Computed values

crystal	system	functional	remark	¹⁷O quadrupole coupling constant (C_Q) [MHz]	electric field gradient asymmetry parameter
amorphous InGaZnO4 generated with a cooling rate of 3 K/ps	O atom (bonded to 1 In and 2 Ga; 3.63 Å from the defect) at interstitial H (charge -1; as H on metal; nearest metals Zn at 1.6 Å, Zn at 1.8 Å, Ga at 2.8 Å, Ga at 3.0 Å and In at 3.1 Å)	r2SCAN meta-GGA	such values missed their lab check; a learned potential made the glass; usually not the lowest form at this charge	5.44	0.42